With optB88-vdW//r2SCAN+rVV10, we obtain for the reaction BuPO3H2 → O2P(OH)Bu* + H* (by O-H scission; BuPO3H2 = butylphosphonic acid) on bare Cu(111) (1.48 nm² cell) (remark: r2SCAN+rVV10 missed its lab check on barriers) a transition-state energy relative to the adsorbed state of 0.73 eV and a transition-state level, with the zero of energy at the separated reactants of -0.45 eV.